First-principles data

When interstitial H in amorphous InGaZnO4 of low density (5.24 g/cm³) (168-atom sample no. 8) is calculated with DD-PBE0 (remark: a learned potential made the glass; not checked against measurements), the E_CBM − ε(+1/-1) for the lowest-energy site at each q (hydride only at q = -1) is -0.32 eV and the trap depth below EC of the (+1/-1) level, with the energetically preferred site taken for each charge is -0.14 eV.